Computed values

Hf diffusion along the Σ11 (113)[1-10] symmetric tilt grain boundary in fcc Cu by RPBE (remark: the same calculation in r2SCAN missed its lab check) => E_seg relative to the most stable bulk Cu site (negative = bound) -0.32 eV